crystal, symmetry, case, theory, mean nearest-neighbour distance [Å], extent of the slab's atomic coordinates along the surface normal [Å], shortest interatomic contact [Å]
Sc5Co2, C2/c, "(001) surface, 9.5 Å film", r²SCAN, 2.429, 8.240, 2.283